At the scalar-relativistic r2SCAN level, an isolated pair of neutral Sc and Zn atoms (lowest electronic state found, positive if the Zn end is positive) shows an electric dipole moment μ(r = 0.2 Å) of 1.14 D, an electric dipole moment μ(r = 0.25 Å) of 1.06 D, an electric dipole moment μ(r = 0.3 Å) of -1.10 D, an electric dipole moment μ(r = 0.35 Å) of -1.95 D, an electric dipole moment μ(r = 0.4 Å) of -3.76 D and an electric dipole moment μ(r = 0.45 Å) of -2.33 D.
At the r2SCAN+rVV10 level, butanethiol adsorbed on amorphous SiO2 with 4.1 Si-CH3 per nm² (1.45 nm² cell) (remark: one patch of a glass that a learned potential made; the slab may have a lower form) shows a nearest molecule-to-surface H-H distance of 2.11 Å and a Bader net charge of the adsorbate of 0.03 e.
At the RPBE level, the fcc Cu(111) / CsCl-type ScAl(110) junction (listed from the bottom up, matched at 20:7 surface cells, strained by up to 0.9%, each crystal's close-packed rows turned from the last one's by 6°) (remark: the same calculation in r2SCAN missed its lab check; an idealized interface) shows a Cu/ScAl work of adhesion, Cu lower and ScAl upper of 2.07 J/m².
According to DFT-HSE06, a Ga vacancy near the interface of Al2O3 on GaN(0001) (3.4 Å into the GaN from interface 1, the Ga face, (0001), of GaN against Al2O3, at a site bonded to 4 N) (remark: one site in one model; the defect moves or rebonds away from this site; includes a wider rearrangement of the stack; not converged with the cell's size; this method missed its lab check; includes rebonding) has a mass-weighted atomic displacement on charge capture or emission, ΔQ (+2/-3) of 19.0 amu^½ Å.